Computed values

formula	space group	method	lowest zone-center optical phonon frequency (negative if imaginary) [1/cm]
Hg2 Mg1 Te3	Cmc2$_1$	WC	24.38